First-principles data

* Er(OH)3 (erbium(III) hydroxide) (P63/m, hexagonal): r2SCAN rms displacement along one axis at 298 K (Er) 0.075 Å, rms displacement along one axis at 298 K (O) 0.093 Å, rms displacement along one axis at 298 K (H) 0.183 Å
* YCrGeO5 (Pbam, orthorhombic): r2SCAN+U rms displacement along one axis at 298 K (Y) 0.062 Å, rms displacement along one axis at 298 K (Cr) 0.054 Å, rms displacement along one axis at 298 K (Ge) 0.054 Å, rms displacement along one axis at 298 K (O) 0.074 Å
* Y2Fe2Si2C (C2/m, monoclinic): r2SCAN rms displacement along one axis at 298 K (Y) 0.068 Å, rms displacement along one axis at 298 K (Fe) 0.064 Å, rms displacement along one axis at 298 K (Si) 0.072 Å, rms displacement along one axis at 298 K (C) 0.074 Å
* ZrO2 (zirconium dioxide) (Pca21, orthorhombic): r2SCAN rms displacement along one axis at 298 K (Zr) 0.055 Å, rms displacement along one axis at 298 K (O) 0.071 Å
* Ba2MgSi2O7 (barium magnesium disilicate) (C2/c, monoclinic): r2SCAN rms displacement along one axis at 298 K (Ba) 0.087 Å, rms displacement along one axis at 298 K (Mg) 0.082 Å, rms displacement along one axis at 298 K (Si) 0.074 Å, rms displacement along one axis at 298 K (O) 0.097 Å
* ZnInAsTe (R3m, rhombohedral): r2SCAN+rVV10 rms displacement along one axis at 298 K (Zn) 0.124 Å, rms displacement along one axis at 298 K (In) 0.114 Å, rms displacement along one axis at 298 K (As) 0.106 Å, rms displacement along one axis at 298 K (Te) 0.106 Å
* RbBe2(BO3)F2 (R32): r2SCAN rms displacement along one axis at 298 K (Rb) 0.142 Å, rms displacement along one axis at 298 K (Be) 0.095 Å, rms displacement along one axis at 298 K (B) 0.088 Å, rms displacement along one axis at 298 K (O) 0.106 Å, rms displacement along one axis at 298 K (F) 0.140 Å
* Ba3Al2P4 (C2/c, monoclinic): r2SCAN+rVV10 rms displacement along one axis at 298 K (Ba) 0.118 Å, rms displacement along one axis at 298 K (Al) 0.094 Å, rms displacement along one axis at 298 K (P) 0.102 Å
* tetragonal strontium molybdate: r2SCAN rms displacement along one axis at 298 K (Sr) 0.086 Å, rms displacement along one axis at 298 K (Mo) 0.080 Å, rms displacement along one axis at 298 K (O) 0.104 Å
* BaCaGe (P4/nmm, tetragonal): r2SCAN rms displacement along one axis at 298 K (Ba) 0.149 Å, rms displacement along one axis at 298 K (Ca) 0.113 Å, rms displacement along one axis at 298 K (Ge) 0.114 Å
* ilmenite-type zinc metagermanate (R-3, rhombohedral): r2SCAN rms displacement along one axis at 298 K (Zn) 0.078 Å, rms displacement along one axis at 298 K (Ge) 0.060 Å, rms displacement along one axis at 298 K (O) 0.071 Å
* SnGeO3 (R-3, rhombohedral): r2SCAN+rVV10 rms displacement along one axis at 298 K (Sn) 0.086 Å, rms displacement along one axis at 298 K (Ge) 0.077 Å, rms displacement along one axis at 298 K (O) 0.088 Å
* Cr5SnSe8 (Cm, monoclinic): r2SCAN rms displacement along one axis at 298 K (Cr) 0.092 Å, rms displacement along one axis at 298 K (Sn) 0.255 Å, rms displacement along one axis at 298 K (Se) 0.096 Å
* HgCd7Te8 (F-43m, cubic): r2SCAN+rVV10 rms displacement along one axis at 298 K (Hg) 0.193 Å, rms displacement along one axis at 298 K (Cd) 0.163 Å, rms displacement along one axis at 298 K (Te) 0.142 Å
* PrEr3S6 (P21/m, monoclinic): r2SCAN rms displacement along one axis at 298 K (Pr) 0.080 Å, rms displacement along one axis at 298 K (Er) 0.084 Å, rms displacement along one axis at 298 K (S) 0.085 Å
* Ba4Cu3ScO9 (Pm-3n): r2SCAN rms displacement along one axis at 298 K (Ba) 0.075 Å, rms displacement along one axis at 298 K (Cu) 0.067 Å, rms displacement along one axis at 298 K (Sc) 0.066 Å, rms displacement along one axis at 298 K (O) 0.086 Å
* half-Heusler MnNiSb (F-43m, cubic): r2SCAN rms displacement along one axis at 298 K (Mn) 0.081 Å, rms displacement along one axis at 298 K (Ni) 0.075 Å, rms displacement along one axis at 298 K (Sb) 0.070 Å
* olivine-type sodium tetrachlorozincate: r2SCAN rms displacement along one axis at 298 K (Na) 0.175 Å, rms displacement along one axis at 298 K (Zn) 0.153 Å, rms displacement along one axis at 298 K (Cl) 0.163 Å
* YCuS2 (P3m1): r2SCAN rms displacement along one axis at 298 K (Y) 0.084 Å, rms displacement along one axis at 298 K (Cu) 0.120 Å, rms displacement along one axis at 298 K (S) 0.085 Å
* MgSeO4 (Cmce): r2SCAN rms displacement along one axis at 298 K (Mg) 0.092 Å, rms displacement along one axis at 298 K (Se) 0.071 Å, rms displacement along one axis at 298 K (O) 0.106 Å
* HfTe3 (hafnium tritelluride) (P21/m, monoclinic): r2SCAN+rVV10 rms displacement along one axis at 298 K (Hf) 0.086 Å, rms displacement along one axis at 298 K (Te) 0.097 Å
* BeP2O6 (beryllium metaphosphate) (P21/c, monoclinic): r2SCAN rms displacement along one axis at 298 K (Be) 0.087 Å, rms displacement along one axis at 298 K (P) 0.078 Å, rms displacement along one axis at 298 K (O) 0.105 Å
* Rb2Cd(SeO3)2 (R-3m, rhombohedral): r2SCAN rms displacement along one axis at 298 K (Rb) 0.132 Å, rms displacement along one axis at 298 K (Cd) 0.100 Å, rms displacement along one axis at 298 K (Se) 0.098 Å, rms displacement along one axis at 298 K (O) 0.128 Å
* ZnAlON (Pca21): r2SCAN rms displacement along one axis at 298 K (Zn) 0.075 Å, rms displacement along one axis at 298 K (Al) 0.061 Å, rms displacement along one axis at 298 K (O) 0.071 Å, rms displacement along one axis at 298 K (N) 0.064 Å
* Ca2B2O5 (P21/c): r2SCAN rms displacement along one axis at 298 K (Ca) 0.083 Å, rms displacement along one axis at 298 K (B) 0.081 Å, rms displacement along one axis at 298 K (O) 0.096 Å
* Ag3Mg2SbO6 (P3112): r2SCAN rms displacement along one axis at 298 K (Ag) 0.099 Å, rms displacement along one axis at 298 K (Mg) 0.077 Å, rms displacement along one axis at 298 K (Sb) 0.061 Å, rms displacement along one axis at 298 K (O) 0.077 Å
* Ba2PN3 (P-1, triclinic): r2SCAN rms displacement along one axis at 298 K (Ba) 0.098 Å, rms displacement along one axis at 298 K (P) 0.076 Å, rms displacement along one axis at 298 K (N) 0.103 Å
* BaMg4Ge3 (P4/mmm): r2SCAN rms displacement along one axis at 298 K (Ba) 0.096 Å, rms displacement along one axis at 298 K (Mg) 0.100 Å, rms displacement along one axis at 298 K (Ge) 0.088 Å
* RbCdBr3 (rubidium cadmium bromide) (Pnma, orthorhombic): r2SCAN+rVV10 rms displacement along one axis at 298 K (Rb) 0.160 Å, rms displacement along one axis at 298 K (Cd) 0.146 Å, rms displacement along one axis at 298 K (Br) 0.144 Å
* LaCoAl4 (Pmma): r2SCAN rms displacement along one axis at 298 K (La) 0.078 Å, rms displacement along one axis at 298 K (Co) 0.069 Å, rms displacement along one axis at 298 K (Al) 0.080 Å
* Ba3Bi2 (P-3m1, trigonal): r2SCAN+rVV10 rms displacement along one axis at 298 K (Ba) 0.143 Å, rms displacement along one axis at 298 K (Bi) 0.125 Å
* ScTe (scandium monotelluride) (P63/mmc, hexagonal): r2SCAN rms displacement along one axis at 298 K (Sc) 0.108 Å, rms displacement along one axis at 298 K (Te) 0.091 Å